Simulation summary

| Formula | Space group | Case | Functional | Remark | Result |
|---|---|---|---|---|---|
| Ga<sub>5</sub>HfZr<sub>2</sub> | I4mm | - | DFT-HSE06 | - | density of states within about 0.2 eV of the Fermi level 0.385 states/eV per atom |
| Ga<sub>2</sub>La<sub>4</sub>N | I4/mmm | - | DFT-PBEsol | - | density of states within about 0.2 eV of the Fermi level 0.797 states/eV per atom; shear modulus (Hill average) 16.59 GPa; Young's modulus (Hill average) 45.49 GPa; elastic constant C11 113.5 GPa; elastic constant C12 16.08 GPa; elastic constant C13 48.72 GPa |
| KSe<sub>8</sub> | I4/mmm | - | DFT-PBEsol | - | density of states within about 0.2 eV of the Fermi level 0.482 states/eV per atom |
| La2Ag3NiAl2 | P3m1 | - | DFT-HSE06 | - | density of states within about 0.2 eV of the Fermi level 0.518 states/eV per atom |
| AlAgF<sub>6</sub> | R-3 | - | DFT-HSE06 | doubtful: a missing or small moment may come from starting with too little spin, or none | density of states within about 0.2 eV of the Fermi level 0.898 states/eV per atom |
| Au<sub>2</sub>MgCaBa | I-4m2 | - | LDA+SOC | - | density of states within about 0.2 eV of the Fermi level 0.607 states/eV per atom |
| InAl<sub>2</sub>AsBi<sub>2</sub> | P3m1 | - | MS1 | - | density of states within about 0.2 eV of the Fermi level 0.058 states/eV per atom |
| HfMoSe3Te | P3m1 | - | rSCAN | - | density of states within about 0.2 eV of the Fermi level 0.286 states/eV per atom |
| AlNiCoNb | F-43m | at 4.5 GPa | DFT-HSE06 | - | density of states within about 0.2 eV of the Fermi level 0.396 states/eV per atom; spin polarisation near the Fermi level -3.35 %; largest spin moment on one atom 1.785 μB |
| Cu<sub>4</sub>AgTi | F-43m | - | TM | - | density of states within about 0.2 eV of the Fermi level 0.683 states/eV per atom |
| Ba2SrAg | P4mm | on the lattice of Ba2SrZn | DFT-HSE06 | - | density of states within about 0.2 eV of the Fermi level 1.003 states/eV per atom; mean Fermi velocity 2.802 10⁵ m/s |
| SnAgBaSb | Cmcm | on the lattice of BaCuSnSb | DFT-r2SCAN | - | density of states within about 0.2 eV of the Fermi level 0.325 states/eV per atom |
| CuRuTi<sub>4</sub> | P4/mmm | on the lattice of Ti4RuAg | DFT (LDA) | - | density of states within about 0.2 eV of the Fermi level 0.665 states/eV per atom |
| PtRh<sub>2</sub>Ru | P4/mmm | - | rev-vdW-DF2 | - | density of states within about 0.2 eV of the Fermi level 1.040 states/eV per atom; mean Fermi velocity 4.880 10⁵ m/s |
| LaSrSi<sub>2</sub> | Cmcm | - | DFT (LDA) | - | density of states within about 0.2 eV of the Fermi level 0.643 states/eV per atom |
| CoB | Cmcm | - | r2SCAN+rVV10+SOC | - | density of states within about 0.2 eV of the Fermi level 0.323 states/eV per atom; mean Fermi velocity 3.306 10⁵ m/s |
| TaTiGe | I4/mmm | - | DFT-HSE06 | - | density of states within about 0.2 eV of the Fermi level 0.393 states/eV per atom |
| Gd<sub>3</sub>MgO | Pm-3m | - | N12 | not the ground state | density of states within about 0.2 eV of the Fermi level 2.408 states/eV per atom; spin polarisation near the Fermi level -72.55 %; largest spin moment on one atom 6.636 μB |
| ZnYSr | P4/nmm | - | DFT-HSE06 | - | density of states within about 0.2 eV of the Fermi level 0.832 states/eV per atom |
| InIr<sub>2</sub>Zr | I4/mmm | - | DFT-r2SCAN | - | density of states within about 0.2 eV of the Fermi level 0.234 states/eV per atom; mean Fermi velocity 8.580 10⁵ m/s; Drude plasma energy (along c) 8.500 eV; resistivity times mean free path, ρλ (along c) 6.147 10⁻¹⁶ Ω m² |
| Ge5Si3C2 | R3m | - | DFT (LDA) | - | density of states within about 0.2 eV of the Fermi level 0.135 states/eV per atom |
| CuIr<sub>2</sub>Ta | I4/mmm | -0.8% biaxial strain in the (001) plane | DFT-PBEsol | - | density of states within about 0.2 eV of the Fermi level 0.559 states/eV per atom; mean Fermi velocity 5.289 10⁵ m/s; energy relative to the unstrained cell 1.481 meV/atom; mean in-plane stress, positive in tension -2.114 GPa |
| CuLaSr<sub>2</sub> | P4mm | on the lattice of Ca2LaCu | DFT (LDA) | - | density of states within about 0.2 eV of the Fermi level 1.222 states/eV per atom; mean Fermi velocity 2.526 10⁵ m/s |
| TaTiBa<sub>2</sub>O<sub>6</sub> | P4/mmm | on the lattice of Ba2AlTaO6 | SCAN | - | density of states within about 0.2 eV of the Fermi level 0.211 states/eV per atom |
| Cd<sub>4</sub>Au | I4/mmm | - | DFT-r2SCAN | - | density of states within about 0.2 eV of the Fermi level 0.282 states/eV per atom |
| SnCdSe | P3m1 | - | HISS | - | density of states within about 0.2 eV of the Fermi level 0.284 states/eV per atom; mean Fermi velocity 8.531 10⁵ m/s |
| PdLa<sub>2</sub>Mg<sub>2</sub> | I4/mmm | on the lattice of Mg2Sc2Pd | DFT-r2SCAN | doubtful | density of states within about 0.2 eV of the Fermi level 0.764 states/eV per atom |
| YMgAl4 | F-43m | - | DFT-r2SCAN | - | density of states within about 0.2 eV of the Fermi level 0.633 states/eV per atom; Drude plasma energy (mean over directions) 4.884 eV; resistivity times mean free path, ρλ (mean over directions) 12.09 10⁻¹⁶ Ω m² |
| Al<sub>2</sub>In<sub>6</sub>O | Fm-3m | on the lattice of Sc6Al2O | HSE03 | doubtful | density of states within about 0.2 eV of the Fermi level 0.359 states/eV per atom |
| Nb<sub>3</sub>TaC<sub>4</sub> | Pm-3m | - | DFT (LDA) | - | density of states within about 0.2 eV of the Fermi level 0.363 states/eV per atom |
| Pd<sub>2</sub>LaMgSi | I-4m2 | - | DFT (LDA) | - | density of states within about 0.2 eV of the Fermi level 0.619 states/eV per atom |
| ZrScY | I4mm | - | DFT-HSE06 | - | density of states within about 0.2 eV of the Fermi level 1.205 states/eV per atom; mean Fermi velocity 2.776 10⁵ m/s |